Calculations on LiHCO3 (space group P-1) with r2SCAN+rVV10 yield a me* at 2° from [1−10] of 1.8 m_e, a me* at 26° from [110] of 2.8 m_e and a me* (2° from c*) of 19 m_e.

Calculations on SrPd2SnP (space group P4/nmm) with r2SCAN yield a maximum ρλ over the transport axes of 14.9 ×10⁻¹⁶ Ω m².

Calculations on PdLa4O7 (space group C2/m) with r2SCAN yield a bandgap (r2SCAN, SOC not included) of 0.72 eV.

With r2SCAN shifted to the HSE06 gap, we obtain for RuBi2O5 (space group P21/c) a static refractive index n(0) of 2.73, a clamped-ion dielectric permittivity ε(∞) of 7.45, a refractive index at 589 nm of 2.98, a long-wavelength Δn of 0.415, an optical birefringence at 589 nm of 0.817 and a lowest photon energy with direct absorption coefficient α_dir ≥ 1 μm⁻¹ of 1.70 eV.

Calculations on Hf2Fe2Ca3SiO12 (space group I41/acd) with r2SCAN+U shifted to the HSE06 gap yield a n(E ⊥ c) at 589 nm of 1.95 and a refractive index along the c axis at 589 nm of 1.93.

With r2SCAN, we obtain for PbTlLiF4 (space group P21/m) a density of states effective mass for electrons of 2.5 m_e, a conduction-band effective DOS at 300 K of 9.9e+19 cm⁻³, an energy separation between the two lowest conduction bands of 0.08 eV, an effective mass of holes of 4.6 m_e, a hole DOS mass mdh of 11 m_e and an effective density of states in the valence band at 300 K of 9e+20 cm⁻³.

Calculations on PrRbS2 (space group R-3m) with r2SCAN+rVV10 shifted to the HSE06 gap yield a static refractive index n(0) of 2.15, a clamped-ion dielectric permittivity ε(∞) of 4.64, a refractive index at 589 nm of 2.26, a long-wavelength Δn of 0.106, an optical birefringence at 589 nm of 0.133 and an Abbe number (νd) of 14.

Calculations on RbFeS2 (space group Immm) with r2SCAN+rVV10 yield a b-axis hole effective mass of 0.69 m_e, a hole effective mass along a of 1.0 m_e and a mh* along c of 8.9 m_e.

With r2SCAN, we obtain for Lu3O4Br (space group Cmcm) an average Bader charge of Lu of 2.17 e, an average Bader charge of O of -1.43 e and an average Bader charge of Br of -0.80 e.

Calculations on Y6Sc2Mg (space group P42/mnm) with r2SCAN yield a magnetic moment of 0.1 μB/atom.

With r2SCAN+rVV10, we obtain for Eu5Cd2Sb5O (space group Cmcm) a formation enthalpy of -1.3 eV atom⁻¹.

Calculations on CdNaRbSe2 (space group P3m1) with r2SCAN+rVV10 yield an average Bader volume per Rb atom of 28.9 Å^3, an average Bader volume per Na atom of 9.3 Å^3, an average Bader volume per Cd atom of 24.4 Å^3 and an average Bader volume per Se atom of 42.1 Å^3.

With r2SCAN with spin–orbit coupling, we obtain for BiSrNaCl6 (space group P-31c) a spin splitting ΔEVB of 0.00 meV, a valence-band spin-splitting constant of 0.00 eV Å, a conduction-band spin splitting Δc of 0.00 meV and a linear spin-splitting coefficient of the conduction band of 0.00 eV Å.

With r2SCAN+U, we obtain for Fe2Sr2O5 (space group Fmmm) a CBM effective mass of 2.20 m_e.

Calculations on FeZr2Ge2 (space group C2/m) with r2SCAN yield a DOS(EF) of 0.41 per eV per atom.

Calculations on Co2SiP4O14 (space group C2/c) with HSE06 yield a maximum absolute local magnetic moment on Co (atomic-sphere integration) of 2.62 μ_B.